crystal & symmetry & case & theory & remark & result \\
\hline
MnP-type IrSi & Pnma & (011) surface & RPBE & on (011), next to Ir & E$_a$(H$_2$(g) dissociative adsorption, RPBE) 0.22 eV; transition-state energy E$_{TS}$ for dissociative adsorption of H$_2$ with the RPBE functional 0.22 eV; final-state energy E$_{FS}$ for H$_2$ dissociation (adjacent fragments, RPBE) 0.05 eV \\
full-Heusler FeCo$_2$Ge & - & (110) surface & RPBE & on (110), nearest to Fe & E$_a$(H$_2$(g) dissociative adsorption, RPBE) 0.15 eV; transition-state energy E$_{TS}$ for dissociative adsorption of H$_2$ with the RPBE functional 0.15 eV \\
Sc$_2$BiO$_2$ & I4/mmm, No. 139 & (001) surface & RPBE & on (001), next to Bi and Sc & E$_a$(H$_2$(g) dissociative adsorption, RPBE) 0.74 eV; transition-state energy E$_{TS}$ for dissociative adsorption of H$_2$ with the RPBE functional 0.74 eV \\
antiperovskite Ni$_3$MgC & - & (100) surface & RPBE & on the MgNi side of (100), nearest to Ni & E$_a$(H$_2$(g) dissociative adsorption, RPBE) 0.19 eV; transition-state energy E$_{TS}$ for dissociative adsorption of H$_2$ with the RPBE functional 0.19 eV \\